At the r²SCAN+rVV10 level, MnCN2 (space group R-3m) shows a magnetic moment per atom of 0.00 μ_B/atom.
At the TASK level, CsIrS₂ (space group R3m) shows a directionally averaged hole effective mass (harmonic mean) of 0.898 m_0.
According to DFT-r2SCAN, Be2CuAlTe4 (space group I-42m) has a softest optical mode frequency at q = 0 (negative if unstable) of 79.72 cm^-1, an ε_∞ (isotropic average) of 7.648, a polarization-averaged long-wavelength refractive index of 2.766 and a birefringence Δn (n_e − n_o) of 0.006.
At the DFT-PBEsol level, LaCoNiAs2 (space group I-4m2) (-3% uniaxial strain along [001], other dimensions held) shows a magnetic moment per atom of 0.10 μ_B/atom.
According to DFT-r2SCAN, Zn₂SnSe₄ (space group I4̄) (under 6 GPa) has a relative volume variation of -10.79 %.
According to vdW-DF2, LiZn2ScSe4 (space group I-42m) has an average electron effective mass of 0.26 m_0.
According to DFT-PBEsol, Pb₄HgSTe₄ (space group R3m) (remark: without LO-TO splitting) has an ω_max(Γ) of 186 cm^-1.
At the DFT-HSE06 level, LuO3 (space group Cmcm) (+2% biaxial strain in the (001) plane, other dimensions held) shows a D(E) averaged from about 0.2 eV below to about 0.2 eV above E_F of 0.310 states/eV per atom, an elastic strain energy of 5.732 meV per atom and an average in-plane stress (σ_xx + σ_yy)/2 (tensile > 0) of 3.788 GPa.
At the DFT-HSE06 level, MnRhPtZn (space group F4̄3m) shows a D(E) averaged from about 0.2 eV below to about 0.2 eV above E_F of 0.218 states/eV per atom, a spin polarization near E_F of -26.76 %, a Voigt–Reuss–Hill shear modulus of 80.29 GPa, an E_Hill of 208.4 GPa, a second-order elastic constant C11 of 242.4 GPa and a second-order elastic constant C12 of 136.8 GPa.
According to DFT-HSE06, Cd₂Be₃S₃Se₂ (space group Imm2) (remark: doubtful) has a directionally averaged hole effective mass (harmonic mean) of 0.466 m_0.
At the DFT-PBEsol level, TiMoGeC₃ (space group P3m1) shows a softest optical mode frequency at q = 0 (negative if unstable) of 60.66 cm^-1.
According to mTASK, K₂Cd₂SnTe₄ (space group C2/m) (remark: doubtful) has an average electron effective mass of 0.36 m_0.